Calculated properties

Q: What does PET-OMAD-S (machine-learned potential) give for Ti3Si2 (P4/mbm)?
A: The energy of formation is -0.85 eV/atom.

Q: What does TPSS give for beta-Y2NCl3 (C2/m) (remark: doubtful: it includes the strain energy of another functional's geometry)?
A: The energy of formation is -2.21 eV/atom.

Q: What does vdW-DF-cx give for CaLa2CBi (P4/mmm) (remark: doubtful: it includes the strain energy of another functional's geometry)?
A: The energy of formation is -0.55 eV/atom.

Task: estimate the r²SCAN result for Ba2Ca7Se3Te6 (Cm).
Answer: energy of formation -2.04 eV/atom

Task: estimate the HSE06 result for AgCu2Al2 (P4/mbm) (remark: doubtful: it includes the strain energy of another functional's geometry).
Answer: energy of formation -0.10 eV/atom

Task: estimate the PET-OMat-S+D3(BJ) (machine-learned potential) result for AuGaTe3 (P-1).
Answer: energy of formation -0.11 eV/atom

Q: What does mBEEF give for In3Al2P4Sb (R3m) (remark: doubtful: it includes the strain energy of another functional's geometry)?
A: The energy of formation is -0.36 eV/atom.

Q: What does HSE06 give for RbCdInI5Br (P1)?
A: The energy of formation is -0.99 eV/atom.

Q: What does r²SCAN give for Ta2CoIrGe2 (Pmc2_1)?
A: The energy of formation is -0.44 eV/atom.

Task: estimate the PET-OMAD-S (machine-learned potential) result for Hf3C2 (R-3m).
Answer: energy of formation -0.85 eV/atom

Task: estimate the PET-OMAD-S (machine-learned potential) result for ordered W0.375Mo0.625 (Pmm2).
Answer: energy of formation 0.00 eV/atom

Task: estimate the optPBE-vdW result for WMo4Se10 (Cm) (remark: doubtful: it includes the strain energy of another functional's geometry).
Answer: energy of formation -0.62 eV/atom

Task: estimate the GGA-PBEsol result for Fe4Pt4Ni5 (I4/m).
Answer: energy of formation -0.11 eV/atom

Q: What does r²SCAN-L give for HfZr2Zn3 (P4/mmm) (remark: doubtful: it includes the strain energy of another functional's geometry)?
A: The energy of formation is -0.27 eV/atom.

Task: estimate the GAM result for Ru6CuIr2Co6 (Cm) (remark: not the ground state; doubtful: it includes the strain energy of another functional's geometry).
Answer: energy of formation 0.24 eV/atom

Q: What does GGA-PBEsol give for GaAl3BAs5 (R3m)?
A: The energy of formation is -0.20 eV/atom.

Task: estimate the r²SCAN result for AuAgCuIn3 (C2/m).
Answer: energy of formation -0.02 eV/atom

Q: What does HSE06 give for Fe5Pt4Pd (P4/mmm) (remark: doubtful: it includes the strain energy of another functional's geometry)?
A: The energy of formation is -0.47 eV/atom.

Task: estimate the GGA-PBEsol result for Ni4Zn (I4/m).
Answer: energy of formation -0.10 eV/atom

Q: What does PET-OMAD-S+D3(BJ) (machine-learned potential) give for Cd4Se2STe (Cm)?
A: The energy of formation is -0.45 eV/atom.

Task: estimate the rVV10 result for a sheet of Sb6S4Te5 (Cm) (1 layer).
Answer: energy of formation -0.12 eV/atom

Task: estimate the r²SCAN result for Ti4V2C3N3 (P3m1).
Answer: energy of formation -1.33 eV/atom

Task: estimate the HSE06 result for AgAlSiTeSe3 (P1).
Answer: energy of formation -0.57 eV/atom

Q: What does HSE06 give for NbRhAu (I4mm) (remark: doubtful: it includes the strain energy of another functional's geometry)?
A: The energy of formation is -0.41 eV/atom.

Q: What does PET-OMat-S (machine-learned potential) give for ZrTi3PdAu (I4/mmm) (remark: doubtful: it relaxed to a cell whose proportions differ from the given one's by over 8%)?
A: The energy of formation is -0.39 eV/atom.

Task: estimate the GGA-PBEsol result for La2PdPtGa4Al8 (I4/mmm).
Answer: energy of formation -0.68 eV/atom

Q: What does LDA give for ScAsTe (P4/nmm) (remark: doubtful: it includes the strain energy of another functional's geometry)?
A: The energy of formation is -1.08 eV/atom.

Q: What does HSE06 give for WCr (Pm-3m) (remark: doubtful: it includes the strain energy of another functional's geometry)?
A: The energy of formation is 0.47 eV/atom.

Task: estimate the HSE06 result for Sr2SnP2 (Cmc2_1).
Answer: energy of formation -0.88 eV/atom

Q: What does rSCAN give for a two-dimensional structure of AsSeCl (P3m1) (1 ML) (remark: doubtful: it includes the strain energy of another functional's geometry)?
A: The energy of formation is -0.39 eV/atom.

Task: estimate the SCAN+rVV10 result for Rb2TeCl2Br4 (I4/m) (remark: doubtful: it includes the strain energy of another functional's geometry).
Answer: energy of formation -1.44 eV/atom

Task: estimate the GGA-PBEsol result for BaZnSe2 (Pnma).
Answer: energy of formation -1.33 eV/atom